## clean Si(100)-p(2×2) (buckled dimers) + 13.5 F/nm², one impact of a neutral 50 eV Ar atom, incident at 30° from the normal, on a line that passes 1.53 Å from F 1.0 Å above the top and 1.74 Å from F 0.9 Å above the top, slab at 0 K, depths below the host's highest atom, negative above it
r2SCAN molecular dynamics results
remark: one trajectory, not a mean
distance from the projectile to its nearest atom (at 0.8 fs): 3.24 Å
distance from the projectile to its nearest atom (at 5 fs): 2.68 Å
distance from the projectile to its nearest atom (at 9.2 fs): 2.19 Å
distance from the projectile to its nearest atom (at 13.5 fs): 1.83 Å
distance from the projectile to its nearest atom (at 17.9 fs): 1.77 Å
distance from the projectile to its nearest atom (at 22.3 fs): 2.02 Å